Calculated properties

Task: estimate the HSE06 result for near-interfacial V_O in an amorphous Al2O3/InGaZn4O7 bilayer, both layers amorphous (at a depth of 3.9 Å in amorphous Al2O3 from interface 2, 4-fold coordinated by Al) (remark: one site in one model; one charge is only metastable; a nearby site is lower; a lower state of another sort isn't counted; a lower structure may be missing; this method missed its lab check).
Answer: defect level (+2/0) above EV of a-Al2O3 3.75 eV and Ec − E(+2/0), amorphous Al2O3 1.69 eV

Task: estimate the TASK result for interstitial H atom in the vicinity of the a-Al2O3/a-SiO2 interface (2.5 Å from interface 2 in a-Al2O3, bonded to 1 O for q = +1 and to 2 Al for q = -1) (remark: one site in one model; a metastable level in HSE06; its depth differs with its charge; the same calculation in HSE06 missed its lab check).
Answer: defect level (+1/0) above EV of a-Al2O3 4.62 eV

Task: estimate the HSE06 result for a Ga vacancy near the interface of Al2O3 on GaN(0001) (6.1 Å into the GaN from interface 1, the Ga face, (0001), of GaN against Al2O3, at a site bonded to 4 N) (remark: one site in one model; this method missed its lab check).
Answer: defect level (-1/-2) above EV of a-Al2O3 2.21 eV, Ec − E(-1/-2), amorphous Al2O3 3.23 eV, E(-2/-3) − EV, with EV of GaN 2.23 eV, CTL (-2/-3) depth below the GaN CBM 0.98 eV, defect level (-2/-3) above EV of a-Al2O3 2.60 eV and Ec − E(-2/-3), amorphous Al2O3 2.84 eV

Task: estimate the HSE06 result for a Ga dangling bond back-bonded to three N atoms near the Al2O3/Al0.25Ga0.75N(0001) interface (depth 0.8 Å in the Al0.25Ga0.75N, Ga-polar (0001) face against Al2O3, interface 1) (remark: one site in one model; this method failed its lab check on Si and SiC).
Answer: defect level (0/-1) above EV of a-Al2O3 3.64 eV and Ec − E(0/-1), amorphous Al2O3 1.79 eV

Q: What does HSE06 give for near-interfacial V_O in an amorphous Al2O3/InGa3Zn2O8 bilayer, both layers amorphous (at a depth of 4.0 Å in amorphous Al2O3 from interface 2, 3-fold coordinated by Al) (remark: one site in one model; one charge is only metastable; the defect moves or rebonds away from this site; a lower structure may be missing; this method missed its lab check)?
A: The defect level (+2/0) above EV of a-Al2O3 is 4.02 eV and the Ec − E(+2/0), amorphous Al2O3 is 1.42 eV.

Q: What does HSE06 give for an As vacancy near where Al2O3 meets the cation-terminated (001) face of In0.5Ga0.5As (in the In0.5Ga0.5As slab, 7.9 Å away from its lower cation-terminated (001) boundary with Al2O3 (interface no. 2), bonded neighbours 2 Ga and 2 In) (remark: one site in one model; one charge is only metastable; this method missed its lab check)?
A: The defect level (+1/-1) above EV of a-Al2O3 is 2.59 eV, the Ec − E(+1/-1), amorphous Al2O3 is 2.85 eV, the E(0/-1) − EV, with EV of In0.5Ga0.5As is 0.65 eV, the CTL (0/-1) depth below the In0.5Ga0.5As CBM is -0.13 eV, the defect level (0/-1) above EV of a-Al2O3 is 2.53 eV and the Ec − E(0/-1), amorphous Al2O3 is 2.91 eV.

Task: estimate the HSE06 result for near-interfacial V_O in an amorphous Al2O3/In3GaZn2O8 bilayer, both layers amorphous (at a depth of 2.1 Å in amorphous Al2O3 from interface 2, 2-fold coordinated by Al) (remark: one site in one model; one charge is only metastable; not converged with the cell's size; a lower structure may be missing; this method missed its lab check).
Answer: defect level (+2/0) above EV of a-Al2O3 3.57 eV and Ec − E(+2/0), amorphous Al2O3 1.87 eV

Task: estimate the HSE06 result for an oxygen vacancy (V_O) in the vicinity of the β-Ga2O3(-201)/amorphous Al2O3 interface (at a depth of 1.0 Å in amorphous Al2O3 from interface 2, 3-fold coordinated by Al) (remark: one site in one model; one charge is only metastable; a lower structure may be missing; this method missed its lab check).
Answer: defect level (+2/0) above EV of a-Al2O3 3.83 eV and Ec − E(+2/0), amorphous Al2O3 1.61 eV

Q: What does HSE06 give for interstitial H atom in the vicinity of the a-HfO2/a-Al2O3 interface (4.6 Å from interface 2 in a-Al2O3, bonded to 1 O for q = +1 and to 2 Al for q = -1) (remark: one site in one model; a metastable level; this method missed its lab check)?
A: The defect level (0/-1) above EV of a-Al2O3 is 2.14 eV and the Ec − E(0/-1), amorphous Al2O3 is 3.30 eV.

Q: What does HSE06 give for near-interfacial V_O in an amorphous ZrO2/Al2O3 bilayer, both layers amorphous (at a depth of 4.2 Å in amorphous ZrO2 from interface 1, 3-fold coordinated by Zr) (remark: one site in one model; the glass itself may hold the carrier; this method missed its lab check)?
A: The defect level (0/-1) above EV of a-Al2O3 is 4.75 eV, the Ec − E(0/-1), amorphous Al2O3 is 0.69 eV, the defect level (-1/-2) above EV of a-ZrO2 is 4.80 eV, the Ec − E(-1/-2), amorphous ZrO2 is 0.27 eV, the defect level (-1/-2) above EV of a-Al2O3 is 4.83 eV and the Ec − E(-1/-2), amorphous Al2O3 is 0.61 eV.